We ran DFT-PBE on Y2Al3BN6 [P3m1] and found that its hole eff. mass (directional harmonic avg.) is 0.964 m_0.